{"compound": "MnAl2", "space_group": "Cmcm", "system": "Zn substituting for Al (next to 6 Al and 6 Mn), 1 in 24", "method": "r2SCAN", "remark": "not the ground state", "substitution energy [eV]": 0.38}
{"compound": "Sr₂MgIn₃Al₄", "space_group": "P4̄m2, #115", "system": "Cd-for-Al substitution (site 1 of 3), 1 out of 16", "method": "PBEsol", "substitution energy [eV]": -0.25}
{"compound": "TiMo2Se6", "space_group": "P3m1", "system": "Sb substituting for Se (site 6 of 6), 1 in 24", "method": "PET-OMat-S (machine-learned potential)", "remark": "doubtful: it includes the strain energy of another functional's geometry", "substitution energy [eV]": 1.58}
{"compound": "Pd₇Au", "space_group": "Fm3̄m, #225", "system": "Co-for-Pd substitution (next to 2 Au and 10 Pd), 1 out of 28", "method": "r2SCAN+rVV10", "remark": "doubtful", "substitution energy [eV]": -0.38}
{"compound": "Pd₅AgSe", "space_group": "P4/mmm, #123", "system": "Pt-for-Pd substitution (12-fold site), 1 out of 20", "method": "r2SCAN", "substitution energy [eV]": 0.12}
{"compound": "Sr₃In₁₁", "space_group": "C2/m, #12", "system": "Tl-for-In substitution (10-fold site), 1 out of 22", "method": "HSE06", "substitution energy [eV]": 0.14}
{"compound": "NaAg₃HfS₄", "space_group": "P4̄3m, #215", "system": "Hg-for-Na substitution, 1 out of 4", "method": "MACE-MPA-0+D3(BJ) (machine-learned potential)", "substitution energy [eV]": 2.67}
{"compound": "TiV₅", "space_group": "C2/m, #12", "system": "Hf-for-Ti substitution, 1 out of 4", "method": "r2SCAN+D3(BJ)-ATM", "substitution energy [eV]": 0.47}
{"compound": "4Hb-TaSe2", "space_group": "P63/mmc", "system": "Pd substituting for Ta (site 2 of 2), 1 in 12", "method": "r2SCAN", "remark": "doubtful: it includes the strain energy of another functional's geometry", "substitution energy [eV]": 2.68}
{"compound": "Cs₂Cu₂ZrTe₄", "space_group": "C222, #21", "system": "Hf-for-Zr substitution, 1 out of 4", "method": "PET-OMat-S (machine-learned potential)", "substitution energy [eV]": 0.24}
{"compound": "Ta2Co", "space_group": "I4/mcm", "system": "Bi substituting for Ta, 1 in 16", "method": "BLYP", "remark": "doubtful: it includes the strain energy of another functional's geometry", "substitution energy [eV]": 2.23}
{"compound": "hexagonal gallium(III) phosphide", "system": "Ir-for-Ga substitution, 1 out of 18", "method": "HSE06", "remark": "doubtful: it includes the strain energy of another functional's geometry", "substitution energy [eV]": 2.24}
{"compound": "Mg₂RhGa", "space_group": "P6₃/mmc, #194", "system": "Al-for-Ga substitution, 1 out of 8", "method": "LDA", "remark": "doubtful: it includes the strain energy of another functional's geometry", "substitution energy [eV]": -0.07}
{"compound": "V₇Ir", "space_group": "I4/mmm, #139", "system": "Ti-for-vanadium substitution (site 2 of 3), 1 out of 28", "method": "PBEsol", "substitution energy [eV]": 0.42}
{"compound": "Sc₃Pt₂Au", "space_group": "P4/mmm, #123", "system": "Pd-for-Pt substitution, 1 out of 8", "method": "HSE06", "substitution energy [eV]": 0.59}
{"compound": "Hf₇ZrN₈", "space_group": "P1̄, #2", "system": "C-for-N substitution (site 3 of 4), 1 out of 16", "method": "r2SCAN", "substitution energy [eV]": 1.03}
{"compound": "CuAl3P2Se2", "space_group": "P-4m2", "system": "Sn substituting for P, 1 in 8", "method": "HSE06", "remark": "doubtful: it includes the strain energy of another functional's geometry", "substitution energy [eV]": 3.26}
{"compound": "YHBrI", "space_group": "P-6m2", "system": "Hf substituting for Y (site 2 of 2), 1 in 8", "method": "optB88-vdW", "remark": "doubtful: it includes the strain energy of another functional's geometry", "substitution energy [eV]": 3.20}
{"compound": "VP₂O₇", "space_group": "P2₁, #4", "system": "Nb-for-vanadium substitution, 1 out of 4", "method": "PBEsol", "substitution energy [eV]": -1.69}
{"compound": "Sc₆SnSe₅", "space_group": "C2/m, #12", "system": "Al-for-Sc substitution (site 1 of 2), 1 out of 24", "method": "PET-OMat-S (machine-learned potential)", "substitution energy [eV]": 2.39}
{"compound": "ZnTe (zinc telluride)", "space_group": "Pmmn, #59", "system": "Cd-for-Zn substitution (site 1 of 2), 1 out of 12", "method": "MACE-MPA-0+D3(BJ) (machine-learned potential)", "remark": "doubtful: it relaxed to a cell whose proportions differ from the given one's by over 8%", "substitution energy [eV]": 0.08}
{"compound": "HfAlC2", "space_group": "P4/mmm", "system": "Sn substituting for Al, 1 in 8", "method": "PBEsol", "substitution energy [eV]": 1.43}
{"compound": "V₆IrNi", "space_group": "Pm3̄, #200", "system": "Fe-for-Ir substitution, 1 out of 4", "method": "MACE-MPA-0 (machine-learned potential)", "substitution energy [eV]": 1.23}
{"compound": "SrRh₆As₄", "space_group": "P6̄m2, #187", "system": "Ge-for-As substitution (9-fold site), 1 out of 12", "method": "HSE06", "substitution energy [eV]": -0.31}